SrZrO₃ (perovskite) with vacancy concentrations of 1/8 V_Sr and 1/8 V_O per formula unit, lowest arrangement found, stress-free, space group Pm, pseudocubic axes a ≤ b ≤ c / GGA-PBEsol (remark: not checked against measurements; includes local shifts around the defects) / average polar displacement of Zr along a: 0.020 angstrom / average polar displacement of Zr along b: 0.041 angstrom / average polar shift of Zr in the c direction: 0.000 angstrom